r2SCAN meta-GGA predicts that CaY2Au4In (space group R-3m) has a permittivity at 633 nm (ε1) of -8.2 and a permittivity at 633 nm (ε2) of 15.